{"formula": "Al3BN4", "sg": "P-43m", "case": "at 4.5 GPa", "xc": "LDA", "calculated minimum vertical band gap [eV]": 3.286}
{"formula": "tetragonal calcium aluminum telluride (CaAl₂Te₄)", "sg": "P4/nbm, no. 125", "case": "-0.5% (001) biaxial strain", "xc": "HSE06", "calculated minimum vertical band gap [eV]": 2.098}
{"formula": "CsCuSe", "sg": "Cmcm", "xc": "HSE06", "calculated minimum vertical band gap [eV]": 2.540}
{"formula": "monoclinic rubidium actinium bismuth sulfide (Rb₂AcBiS₄)", "sg": "P2/m, no. 10", "case": "at 4 gigapascals", "xc": "MGGAC", "calculated minimum vertical band gap [eV]": 2.918}
{"formula": "rhombohedral platinum nickel oxide (PtNi₃O₆)", "sg": "R3, no. 146", "case": "(0001) plane strained biaxially by +3%, remaining dimensions unchanged", "xc": "MVS", "calculated minimum vertical band gap [eV]": 0.684}
{"formula": "tetragonal InB₂AlN₄", "sg": "I4̄, no. 82", "xc": "evGW@r2SCAN", "calculated minimum vertical band gap [eV]": 4.549}
{"formula": "NaGeAs", "sg": "R3m", "case": "on the lattice of NaGeP", "xc": "HSEsol", "calculated minimum vertical band gap [eV]": 2.167}
{"formula": "MgZn3Ge4As8", "sg": "P1", "xc": "LDA", "remark": "doubtful: the gap is so narrow that the bands may be crossed or inverted", "calculated minimum vertical band gap [eV]": 0.105}
{"formula": "In3GaAs3Sb", "sg": "Pmm2", "case": "on the lattice of In3GaP3Sb", "xc": "HSE06", "calculated minimum vertical band gap [eV]": 0.511}
{"formula": "trigonal NaGaPH", "sg": "P3m1, no. 156", "xc": "DD-RSH-CAM", "calculated minimum vertical band gap [eV]": 3.451}
{"formula": "trigonal Sr₃SSe₂", "sg": "P3̄m1, no. 164", "case": "under uniaxial strain of -0.5% in the [11̄00] direction", "xc": "WC", "calculated minimum vertical band gap [eV]": 2.661}
{"formula": "orthorhombic CsAlSeS", "sg": "Ama2, no. 40", "case": "under uniaxial strain of +0.5% in the [001] direction", "xc": "r2SCAN50", "calculated minimum vertical band gap [eV]": 6.431, "strain energy [meV atom⁻¹]": 0.031, "stress along the uniaxial loading direction (positive for tension) [GPa]": 0.057}